Computed values

Crystal & Symmetry & Case & Functional & Result \\
\hline
C12H20 & P-1 & - & r2SCAN+rVV10 & average Bader volume of C 8.4 Å^3; average Bader volume of H 6.4 Å^3 \\
Y$_2$ScPt$_7$P$_3$ (yttrium scandium platinum phosphide) & I-4m2, No. 119 & - & DFT-r2SCAN & 4d orbital population per Y atom (occupied states) 2.1; centre of gravity of the occupied Y 4d states with respect to the Fermi energy -3.68 eV; 3d orbital population per Sc atom (occupied states) 1.8; centre of gravity of the occupied Sc 3d states with respect to the Fermi energy -3.58 eV; 5d orbital population per Pt atom (occupied states) 8.9; centre of gravity of the occupied Pt 5d states with respect to the Fermi energy -4.19 eV \\
SnSbSe & R-3m, No. 166 & Sb-121 Moessbauer spectrometry & r2SCAN+rVV10 & isomer shift (IS) at the Sb site relative to InSb -1.96 mm/s; Mössbauer quadrupole coupling of antimony 2.81 mm/s; V$_{zz}$ at the Sb nucleus -6.42 ×10²¹ V/m²; EFG asymmetry parameter η at the Sb site 0.00 \\
CrTeSe & P2$_1$/m, No. 11 & - & r2SCAN+rVV10 & saturation magnetization 0.42 T; P(E$_F$) 32 % \\
NdOsH$_5$ (neodymium osmium hydride) & Cmcm, No. 63 & - & DFT-r2SCAN & closest Os–H contact distance 1.69 Å; closest Nd–H contact distance 2.37 Å \\
intermetallic Nb$_5$Ir & Cmmm, No. 65 & - & DFT-r2SCAN & density of states at the Fermi level 0.71 per eV per atom \\
Hf$_3$Co$_4$Ge$_2$Si$_2$ & Immm, No. 71 & - & DFT-r2SCAN & density of states at the Fermi level 0.40 per eV per atom \\
K$_4$NaPa$_3$S$_8$ (potassium sodium protactinium sulfide) & R-3m, No. 166 & - & r2SCAN+rVV10 & calculated energy gap 0.00 eV \\
intermetallic Sc$_6$PtAu$_5$ & Immm, No. 71 & - & DFT-r2SCAN & R at λ = 450 nm 24 %; R at λ = 550 nm 32 %; R at λ = 633 nm 53 %; R at λ = 650 nm 56 % \\
Y$_7$PtS$_5$ (yttrium platinum sulfide) & Cmcm, No. 63 & - & DFT-r2SCAN & mean Bader charge on yttrium atoms 1.63 e; mean Bader charge on platinum atoms -2.92 e; mean Bader charge on sulfur atoms -1.70 e \\
intermetallic NiCu$_3$ & P2/m, No. 10 & - & DFT-r2SCAN & small-sphere absorption in water over the 400–700 nm range 20 μm²/μm³; small-sphere absorption in water over the 700–1350 nm range 4.0 μm²/μm³ \\
intermetallic Y$_5$AgZn$_2$ & I4/mcm, No. 140 & - & DFT-r2SCAN & small-sphere absorption in water over the 400–700 nm range 32 μm²/μm³; small-sphere absorption in water over the 700–1350 nm range 4.4 μm²/μm³ \\